Formula & Space group & System & Method & Remark & Surface energy σ [J/m2] \\
\hline
V33Cr3B16As6 & I4 & (001) surface, no spin & r2SCAN & - & 2.5 \\
rhombohedral Mn6O6TeF6 & R-3 & (10-11) face & r2SCAN & - & 0.7 \\
CuAl2-type iron distannide & - & (101) face & r2SCAN & - & 0.8 \\
monoclinic MoNbCa2O6 & P21/c & (001) face & r2SCAN & may be polar & 1.4 \\